Computed values

InGaZnO₄ in the amorphous state, O atom (bonded to 2 Ga and 1 Zn; 3.50 Å from the defect) at an O vacancy holding one H (charge +1; as H on metal; the missing O was bonded to 1 In and 3 Zn; nearest metals Zn at 1.8 Å, Zn at 2.0 Å, In at 2.2 Å, Zn at 2.6 Å and Ga at 3.3 Å) by HSE06 on r²SCAN geometries (remark: such values missed their lab check; a learned potential made the glass) => C_Q(¹⁷O) 5.27 MHz